DFT results

| crystal | symmetry | system | functional | remark | theoretical energy gap [eV] | experimental value |
|---|---|---|---|---|---|---|
| Cl5Cs2ISn2 | Amm2, No. 38 | +2% equibiaxial strain in (001), other strain components zero | M06-2X | - | 4.4 | - |
| GeMgSe2 | P-3m1, No. 164 | - | DFT (r2SCAN) | - | 1.1 | - |
| HfNbInC | P-3m1 | - | r2SCAN+SOC | - | 0.0 | - |
| As3Cl4PTe4 | P3m1, No. 156 | - | HLE17 | - | 1.5 | - |
| CdI2-type hafnium diselenide | - | - | r2SCAN+D3(BJ) | doubtful: two programs disagree under rev-vdW-DF2 | 0.8 | band gap = 1.13 eV |
| FeIrCu2 | P4mm | - | PBEsol+DMFT | not the ground state | 0.0 | - |
| V4Si3GeS4 | I-42m | - | TM | - | 0.0 | - |
| IrCu | Pm-3m | - | DFT (LDA) | - | 0.0 | - |
| MgCd2S2Te | P3m1 | +4.5% biaxial strain in the (0001) plane | DFT (r2SCAN) | - | 0.8 | - |
| PtS5Se5Ti4 | P3m1, No. 156 | - | rVV10 | - | 0.0 | - |
| Ge2MgSrZn2 | P-3m1, No. 164 | (0001) biaxial strain, ε = -0.8% | DFT (r2SCAN) | - | 0.0 | - |
| SbNTe | P21/c | +3% biaxial strain in the (001) plane, other dimensions held | HSE06+D3(BJ) | doubtful: the cell isn't fully relaxed | 1.3 | - |